Calculated properties

Within r²SCAN with semicore states, a Ga atom (bonded to 4 O at 1.79 to 1.86 Å) in gallium zinc oxide (amorphous, 5 Ga per 1 Zn) (defect-free, melt-quenched sample 7) (remark: such values missed their lab check; a learned potential made the glass) is found to have a C_Q (e²qQ/h) of ⁷¹Ga of -16.3 MHz.
The point defect F_Se in cristobalite-like germanium diselenide [I-42d] was studied in r²SCAN+rVV10 with HSE06 band edges (remark: a charge may not be stable; this method missed its lab check), where its lowest stable net charge equals -3 e.
Within DD-PBE0 on HSE06 geometries, a nearest-neighbor N_O–N_O pair in tetragonal germania (charge 0, spin 1, about C2h symmetry, nucleus: O with 3 Ge at 1.86 to 1.91 Å, 2.89 Å from the atom with the most spin, mean of 4 alike) is found to have an a_iso(¹⁷O) of 1.38 MHz, an electron–nuclear dipolar coupling constant T for ¹⁷O (A∥ = A_iso + 2T) of 0.15 MHz, an e²qQ/h for ¹⁷O of 7.83 MHz and a spin density integrated over the atom's Voronoi cell of -0.004 electrons.
Within optB86b-vdW, bilayer GaS (parallel, AbbA BccB → AbbA CaaC sliding) (P = 4 GPa along the layer normal, ABC notation starting at the bottom, uppercase for anion sites) (remark: not checked against measurements) is found to have an in-plane lattice parameter a constrained to the monolayer value of 3.592 Å, a change in electrostatic potential difference across the slab (vacuum above minus vacuum below) of 73.3 mV, a switchable 2D sheet polarization (half the size of the change in dipole per area normal to the plane) of 0.325 pC/m, a peak interlayer shear stress τ_max of 934 MPa, a 2D stiffness coefficient C11 of a single layer of 86.4 N/m and a 2D stiffness coefficient C12 of a single layer of 20.1 N/m.
Within HSE06 ΔSCF on r²SCAN+rVV10 geometries, an O atom (in C5CrO5; bonded to C; O-C 1.15 Å) of the adsorbed product of the step Cr(CO)6 → Cr(CO)5* + CO on hydroxylated monoclinic HfO2(-111), with 2.3 terminal OH and 2.3 bridging OH per nm² (coverage 0.76 per nm²) (remark: its lab check passed, but had no case like this; the product may have lower forms; less sure, as electrons probably drifted into a level that the hole pulls down) is found to have a binding energy E_b of the oxygen 1s level with respect to the vacuum level of the surface without adsorbates (calibrated to one measured line) of 538.14 eV and an O 1s binding energy shift relative to the substrate peak of 2.95 eV.
Within binary-encounter-Bethe (BEB) theory on G0W0 levels//ωB97X-D3(BJ), gaseous SbOF3 (name: trifluorooxoantimony) (remark: this method missed its lab check) is found to have a peak total electron-impact ionisation cross-section of 8.15 Å².
The reaction O-SiMe(OMe)2* + H2O → O-SiMe(OH)(OMe)* + MeOH (co-reactant's ligand exchange; following O-H* + SiMe(OMe)3 → O-SiMe(OMe)2* + MeOH; the grafted Si is bonded to one O of the surface) on (101) surface of α-cristobalite SiO2 with 4.9 Q³ silanols per nm² (computational cell spanning 1.63 nm^2) was studied in HSE06-D3(BJ)//r²SCAN+rVV10 with a ωB97M-V cluster correction (remark: not checked against measurements), where its energy of adsorption of the unreacted species (exothermic taken as negative) equals -0.70 eV, its final-state energy with the by-product desorbed, referenced to the isolated reactants equals 0.12 eV, its reaction energy ΔE_r before product desorption, referenced to the separated reactants equals -0.68 eV and its ΔE for desorption of the volatile product equals 0.80 eV.
Within r2SCAN meta-GGA, an O atom (bonded to 1 In, 1 Ga and 1 Zn; 2.86 Å from the defect) at an O vacancy with one H 2.9 Å away (charge -1; as H on metal; the missing O was bonded to 3 In; the metals nearest to the vacant site are In at 1.9 Å, In at 1.9 Å, In at 2.0 Å, Zn at 2.9 Å and Ga at 3.5 Å) in amorphous InGaZnO4 (cooled at 3 K/ps) (remark: not checked against measurements; a learned potential made the glass; metals trap two of the electrons, and in HSE06 such forms are almost never as stable as charge +1; includes a lasting rearrangement of the glass; without the cell's charged background, about 0.2 eV higher per unit of positive charge; with the core hole its sign may differ) is found to have an initial-state O 1s core-level binding energy shift relative to the O average in the defect-free film of -0.30 eV and an initial-state O 1s core-level binding energy shift relative to the same atom in the defect-free structure of 0.10 eV.
Mo(PF3)6 on H-precovered Mo(110) (4.6 H/nm²) (periodic surface cell of 1.75 square nanometres) was studied in rev-vdW-DF2 (remark: a ligand is bound by another atom than usual), where its Bader net charge Q_ads equals -0.68 e, its work function change upon adsorption, ΔΦ equals 0.53 eV and its wavenumber of the stiffest harmonic adsorbate mode equals 899 cm^-1.
Ti(OiPr)4 adsorbed on Ge(100)-(2×1), with one Cl on each dimer atom (adsorbed without dissociation, 0.39/nm²) was studied in RPBE-D3//r²SCAN+rVV10 (remark: not checked against measurements), where its E_slab+ads − E_slab − E_ads,free equals -0.67 eV.
Within r²SCAN+rVV10, the etch step (*Si)3Si(OH) + H2O(g) + H2O(g) → (*Si)2Si(OH)2 + *SiH + H2O(g) (H2O breaking the Si-Si back bond, with a second H2O as the proton's relay) on silicon (111) with a full monolayer of OH, one on each top-layer atom (lateral cell size: 1.15 nm²) is found to have a zero-point vibrational energy (ZPVE) correction to the coadsorption energy of the two unreacted molecules of 0.25 eV and a ZPE(separated products) − ZPE(separated reactants) of 0.03 eV.
Within r2SCAN meta-GGA, an O atom (bonded to 2 In and 2 Ga; 3.96 Å from the defect) at an O vacancy holding one H (charge -1; as H on metal; the missing O was bonded to 1 In and 2 Ga; nearest metals Ga at 1.6 Å, In at 1.7 Å, Ga at 2.1 Å, Ga at 3.2 Å and Ga at 3.8 Å) in indium gallium oxide (amorphous, 1 In per 2 Ga) (remark: such values missed their lab check; a learned potential made the glass; metals trap two of the electrons, and in HSE06 such forms are almost never as stable as charge +1) is found to have a ¹⁷O quadrupole coupling constant (C_Q) of -3.90 MHz and a quadrupolar asymmetry parameter η_Q of 0.33.